alpha-beryllium diiodide / r2SCAN+rVV10 / formation energy: -0.64 eV per atom; vs experiment: BeI2 (phase not stated): formation enthalpy -188.7 kJ/mol (298 K)
CdB<sub>21</sub>N<sub>21</sub> (P3) / r2SCAN+D4 / formation energy: -1.33 eV per atom
Hg<sub>4</sub>CsP<sub>3</sub> (Amm2) / r2SCAN meta-GGA / formation energy: 0.03 eV per atom
ThNi2P2 (I4/mmm) / r2SCAN meta-GGA / formation energy: -1.04 eV per atom
aluminium orthophosphate (AlPO<sub>4</sub>) (Cc) / r2SCAN+rVV10 / formation energy: -2.87 eV per atom; vs experiment: AlPO4 (berlinite, P3121): formation enthalpy -1733.4 kJ/mol, or -2.9942 eV/atom (298.15 K)
Mg<sub>3</sub>Si<sub>6</sub>P<sub>8</sub> (P4<sub>3</sub>32) / r2SCAN+rVV10 / formation energy: -0.40 eV per atom
BiHgLi<sub>6</sub> (R-3m) / DFT (PBEsol) / formation energy: -0.42 eV per atom
Hf3Zr3TcSb2 (P-62m) / r2SCAN meta-GGA / formation energy: -0.57 eV per atom
beryllium polyphosphate (BeP<sub>2</sub>O<sub>6</sub>) (C2) / r2SCAN+rVV10 / formation energy: -2.50 eV per atom
NbTiScO<sub>6</sub> (P4<sub>2</sub>nm) / r2SCAN meta-GGA / formation energy: -3.31 eV per atom
hafnium(IV) sulfide (HfS<sub>2</sub>) (P6<sub>3</sub>mc) / r2SCAN+rVV10 / formation energy: -1.80 eV per atom
GaPt<sub>2</sub>Fe<sub>3</sub> (Cmmm) / r2SCAN+rVV10 / formation energy: -0.32 eV per atom